Q: What does r2SCAN+rVV10 give for a Cl atom (in Cl3Hf; bonded to Hf; one of 2 alike) of reacted HfCl4 (split into Cl3Hf (on O and W) and Cl (on W)) on 0.5 ML O(3-fold hollow)/W(110)-(2×1) (at a coverage of 0.88/nm²) (remark: other products may be lower)?
A: The bond distance R(Cl–Hf) is 2.35 Å and the vertical distance above the highest heavy atom of the adsorbate-free surface is 2.3 Å.